BEEF-vdW run on Zn4IrCu (I4/mmm, no. 139) (remark: without LO-TO splitting) finished: ω_max(Γ) = 255 1/cm
DFT-r2SCAN run on Rb2NaInI4 (P2/m) (remark: doubtful) finished: reciprocal of the direction-averaged inverse hole effective mass = 1.126 m_e
DFT-PBEsol run on NbOsAs (F-43m, no. 216) finished: formation enthalpy = -0.30 eV per atom
DFT-HSE06 run on Sr2AlNbO6 (Fm-3m), -0.8% uniaxial strain along [110] finished: calculated band gap Eg = 4.48 eV